Calculated properties

Crystal	Symmetry	Case	Method	Remark	Initial-state P 2p binding-energy shift from the perfect crystal (mean over 3 atoms 5.4 Å from the defect's centre) [eV]
cubic indium monophosphide	F-43m	nearest-neighbor N_{P}–S_{P} pair, q = +1	r²SCAN	such values missed their lab check, which had only other elements; one k-point can split like atoms by about 0.3 eV	0.17